First-principles data

PBE+rVV10L predicts that SnSi₄Ge₅ in Cm, no. 8 (+1.6% strain applied along the [001] axis) (remark: doubtful: the gap is so narrow that the bands may be inverted) has an electron effective mass of 0.28 m₀.
DFT (PBE) gives AlGaN₂ in P3m1, no. 156 (biaxial ε_∥ = +1.5%, (0001) plane) an electron effective mass of 0.25 m₀.